## Ba2Pd4BiAs3 (space group No. 107)
SevenNet-0 (machine-learned potential) results
bulk modulus: 35 GPa

## MoSn3S8 (space group No. 166), bromine atom occupying a sulfur lattice site (Br_S) (next to 3 Sn), doped with 6.25% bromine
PBE results
remark: doubtful
density of states within about 0.4 eV of the Fermi energy: 0.332 states/eV per atom

## ScAlN2 (space group No. 123), (110) facet, 10.7-Å-thick slab
PBEsol results
average nearest-neighbor distance ⟨dNN⟩: 2.079 Å
distance between the top and bottom atomic planes of the slab: 8.693 Å
minimum nearest-neighbour distance: 1.977 Å

## TiVO4, sheet
RPBE results
remark: doubtful
density of states within about 0.4 eV of the Fermi energy: 0.481 states/eV per atom
spin polarisation of the electronic states near the Fermi level: 99.16 %

## GeBiScTe4, neutral missing scandium atom (v_Sc) in a sheet, 28 atoms per supercell
WC results
remark: doubtful: the cell, or its vacuum, may be too small for this result
net μ_spin per cell: 1 μB
largest on-site spin moment: 0.490 μB

## CoFe (space group No. 166), (11-20) facet, 3.7-Å-thick slab
PBEsol results
average nearest-neighbor distance ⟨dNN⟩: 2.342 Å
distance between the top and bottom atomic planes of the slab: 2.380 Å
minimum nearest-neighbour distance: 2.224 Å

## In3GaSe3S (space group No. 6), two-dimensional (2D) nanosheet, 2-layer-thick film
PBE+D3(BJ) results
effective mass of electrons: 0.17 m_0

## SiS2 (space group P42/nmc), sheet, 2 layers
rSCAN results
ionization potential (IP): 5.9 eV